First-principles data

formula; theory; Ta-H distance (new bond, first product) [Å]; Mayer bond order between the newly bonded Ta and H atoms in the first product; net atomic charge of Ta in the first product by Hirshfeld partitioning [e]; H-F distance (new bond, second product) [Å]; H–F Mayer bond order in the second product (new bond)
gas-phase formation of TaH4F and HF from TaH3F2 and H2 by protonolysis; ωB97X-D3(BJ); 1.76; 0.97; 0.68; 0.93; 0.97